r2SCAN+rVV10 gives a Pca2_1 HfO2(111) ferroelectric capacitor with Si-terminated NiSi2(111) electrodes under short-circuit boundary conditions (6 cation planes thick, fluorite-type NiSi2 strained to fit the film, abrupt single-domain model, polarization counted from cubic fluorite, at the interface that the polarization points toward) (remark: not checked against measurements; the electrode is strained by up to 6.5%) a distance from the film's outermost cations to the electrode's first plane of 2.46 Å, a buckling of the electrode's first plane of 0.16 Å, a Bader charge of the nearer half of the electrode of 0.40 e/nm², a mean Bader charge of the film's outermost O of -1.41 e and a greatest height of the film's O beyond its outermost cations of 0.97 Å.
transition-state theory on rev-vdW-DF2//r2SCAN+rVV10 predicts that (cyclopentadienyl)tris(dimethylamido)hafnium adsorbed on a full inhibitor layer of butyltrihydroxysilane (bound by Si(nBu)(OH)3 + H* → SiC4H11O2* + H2O; 2.8 per nm²) on amorphous SiO2 with 4.1 OH per 100 Å² of surface (1.45 nm² surface unit cell) (remark: not checked against measurements; one patch of a glass that a learned potential made; the slab has a lower form; with estimated vibrations) has a Arrhenius activation energy of molecular desorption (250 °C) of 0.76 eV, a log10 of the rate constant of molecular desorption in s⁻¹ (150 °C) of 10.0, a log10 of the rate constant of molecular desorption in s⁻¹ (250 °C) of 11.8 and a log10 of the rate constant of molecular desorption in s⁻¹ (350 °C) of 12.9.
ωB97M-V//ωB97X-D3(BJ) predicts that gaseous CFBrI2 (name: bromofluorodiiodomethane) has a I 5p share of the orbital emptied by vertical ionization of 96 % and a root-mean-square radius of the orbital emptied by vertical ionization of 2.3 Å.
LDA on r2SCAN+rVV10 geometries gives a shorted capacitor of wurtzite AlN (0001) between NiSi2(110) electrodes (8 cation planes thick, fluorite-type NiSi2 strained to fit the film, abrupt single-domain model) (remark: not checked against measurements; an electrode reconstructed) an out-of-plane electric field in the film (negative if it opposes the polarization) of 3.3 MV/cm.